DFT results

compound	system	theory	remark	thermochemical onset at 0 K [eV]
gas-phase ion-pair formation e⁻ + MgCl(SMe) → Mg(SMe)⁺ + Cl⁻ + e⁻	-	ωB97M-V//ωB97X-D3(BJ)	not checked against measurements	8.22
appearance of Br⁺ from gaseous BH2Br under electron impact (co-products: BH2 + 2 e⁻)	-	CCSD(T)//ωB97X-D3(BJ)	not checked against measurements	16.19
gas-phase dissociative electron attachment e⁻ + GaMeBr2 → GaMeBr + Br⁻	-	PBE0-D3(BJ)//ωB97X-D3(BJ)	not checked against measurements	0.48
appearance of Br⁺ from gaseous GeHBr under electron impact (co-products: GeH + 2 e⁻)	-	r2SCAN-D4//ωB97X-D3(BJ)	not checked against measurements	15.35
gas-phase dissociative electron attachment e⁻ + C6H5Cl → Ph⁻ + Cl	parent molecule: chlorobenzene	B2GP-PLYP-D3(BJ)//ωB97X-D3(BJ)	not checked against measurements	3.07
the gas-phase dissociative ionization e⁻ + NbCl4 → NbCl3 + Cl⁺ + 2 e⁻	-	ωB97M-V//ωB97X-D3(BJ)	not checked against measurements	17.04
the gas-phase dissociative ionization e⁻ + YCl → Y⁺ + Cl + 2 e⁻	-	CCSD(T)//ωB97X-D3(BJ)	not checked against measurements; a ground state's spin is unsure	11.41
gas-phase ion-pair formation e⁻ + TiEtCl3 → TiCl3⁻ + C2H5⁺ + e⁻	-	ωB97M-V//ωB97X-D3(BJ)	not checked against measurements; unsure, as CCSD(T) disagrees	7.80
the gas-phase dissociative ionization e⁻ + AlCl2(StBu) → AlCl(StBu)⁺ (rearranged) + Cl + 2 e⁻	-	r2SCAN-D4//ωB97X-D3(BJ)	not checked against measurements	11.58
gas-phase dissociative electron attachment e⁻ + EtCpH → C6H7 (SMILES [CH2]C1=CC=CC1) + CH3⁻	parent molecule: 1-ethylcyclopentadiene	ωB97M-V//ωB97X-D3(BJ)	not checked against measurements	2.91
electron-impact polar dissociation of SI gas to I⁻ + S⁺	-	CCSD(T)//ωB97X-D3(BJ)	not checked against measurements	9.41
the gas-phase dissociative electron attachment e⁻ + GaMe2I → GaMeI + CH3⁻	-	CCSD(T)//ωB97X-D3(BJ)	not checked against measurements	3.11
electron-attachment-induced cleavage of vapor-phase SbO(OH)2 into neutral Sb(OH)2 and the atomic oxygen anion	-	ωB97M-V//ωB97X-D3(BJ)	not checked against measurements	1.77
reaction Zr(O)H(g) + e⁻ → ZrO⁺(g) + H⁻(g) + e⁻	-	r2SCAN-D4//ωB97X-D3(BJ)	not checked against measurements	8.90
gas-phase dissociative ionization e⁻ + ScHEt2 → ScHEt + C2H5⁺ + 2 e⁻	-	B2GP-PLYP-D3(BJ)//ωB97X-D3(BJ)	not checked against measurements	10.96
reaction CrOCl2(g) + e⁻ → CrOCl⁺(g) + Cl⁻(g) + e⁻	-	r2SCAN-D4//ωB97X-D3(BJ)	not checked against measurements; a ground state's spin is unsure	9.44
gas-phase dissociative electron attachment e⁻ + Hf(OEt)4 → Hf(OEt)3⁻ + OEt	-	r2SCAN-D4//ωB97X-D3(BJ)	not checked against measurements; a structure keeps a stray imaginary mode	4.60
appearance of O⁺ from gaseous PdO2 under electron impact (co-products: PdO + 2 e⁻)	-	r2SCAN-D4//ωB97X-D3(BJ)	not checked against measurements; a ground state's spin is unsure	16.96
gas-phase dissociative ionization e⁻ + Rh(acac) → Rh⁺ + acac + 2 e⁻	acac: acetylacetonato	ωB97M-V//ωB97X-D3(BJ)	not checked against measurements; a ground state's spin is unsure; spin-contaminated; an atom's spin-orbit lowering may be too small	10.57
reaction BCl2(O2CH)(g) + e⁻ → BCl(O2CH)⁺(g) + Cl⁻(g) + e⁻	-	CCSD(T)//ωB97X-D3(BJ)	not checked against measurements	8.41
gas-phase dissociative ionization e⁻ + TaF4(NHMe) → TaF4 + NHMe⁺ (rearranged) + 2 e⁻	-	B2GP-PLYP-D3(BJ)//ωB97X-D3(BJ)	not checked against measurements	10.08
reaction HCOF(g) + e⁻ → HCO⁺(g) + F⁻(g) + e⁻	-	B2GP-PLYP-D3(BJ)//ωB97X-D3(BJ)	not checked against measurements	9.88
the gas-phase dissociative ionization e⁻ + TiF3(NMe2) → TiF2(NMe2) + F⁺ + 2 e⁻	-	PBE0-D3(BJ)//ωB97X-D3(BJ)	not checked against measurements	23.14
electron-induced cleavage of a free SbBr2(NH2) molecule into neutral SbBr2, the NH2⁺ fragment ion and 2 outgoing electrons	-	r2SCAN-D4//ωB97X-D3(BJ)	not checked against measurements	13.71
reaction SiO(OH)2(g) + e⁻ → Si(OH)2⁺(g) + O⁻(g) + e⁻	-	PBE0-D3(BJ)//ωB97X-D3(BJ)	not checked against measurements	13.18
gas-phase dissociative electron attachment e⁻ + HfCl3(OMe) → HfCl3⁻ + OCH3	-	ωB97M-V//ωB97X-D3(BJ)	not checked against measurements	4.00
electron-induced cleavage of a free IrO2(OH)2 molecule into neutral IrO2(OH), the OH⁺ fragment ion and 2 outgoing electrons	-	ωB97M-V//ωB97X-D3(BJ)	not checked against measurements	14.58
the gas-phase dissociative electron attachment e⁻ + HfCp(OMe)3 → HfCp(OMe)2⁻ + OCH3	-	PBE0-D3(BJ)//ωB97X-D3(BJ)	not checked against measurements	4.64
dissociative ionization of gas-phase TaClBr by electron impact to give TaCl⁺ + Br + 2e⁻	-	CCSD(T)//ωB97X-D3(BJ)	not checked against measurements; a ground state's spin is unsure	11.88
gas-phase dissociative ionization e⁻ + BH(NMe2)2 → BH(NMe2) + NMe2⁺ + 2 e⁻	-	CCSD(T)//ωB97X-D3(BJ)	not checked against measurements; a ground state's spin is unsure; the ion is taken intact, though it has a lower isomer	13.76
gas-phase dissociative electron attachment e⁻ + c-C4H8 → C4H7 (SMILES [CH]1CCC1) + H⁻	parent molecule: cyclobutane	B2GP-PLYP-D3(BJ)//ωB97X-D3(BJ)	not checked against measurements	3.62
gas-phase DI process e⁻ + Pt(O2CH)2 → 2e⁻ + Pt(O2CH)⁺ + O2CH	-	PBE0-D3(BJ)//ωB97X-D3(BJ)	not checked against measurements	13.11